{"compound": "densified SiO₂ glass", "system": "one Cl2 molecule, at one cell's limiting aperture, a ring window of 9 Si and 9 O atoms, centered 1.83 Å from the closest atom of the undeformed glass, nearest contact Cl–O 2.48 Å", "method": "rev-vdW-DF2 on r2SCAN+rVV10 geometries", "remark": "not checked against measurements; the glass is a bond-switching model; for the intact gas, which may also react with the glass", "gas permeation barrier, taken as the maximum insertion energy along the easiest path through the glass with respect to the free gas [eV]": 3.81, "energy barrier for diffusion along the easiest path through the glass (highest point minus lowest-energy site) [eV]": 2.79}